Compound, Case, Method, Remark, Maxwellian electron-impact ionization rate coefficient at Te = 2 eV [m³/s], Maxwellian electron-impact ionization rate coefficient at Te = 3 eV [m³/s], Maxwellian electron-impact ionization rate coefficient at Te = 5 eV [m³/s], Maxwellian electron-impact ionization rate coefficient at Te = 10 eV [m³/s]
gaseous Sc(OMe)2, name: dimethoxoscandium, binary-encounter-Bethe (BEB) theory on Hartree-Fock orbitals with an ωB97M-V threshold, not checked against measurements; Hartree-Fock's electronic state may differ from DFT's, 1.8e-15, 6.8e-15, 2.6e-14, 1e-13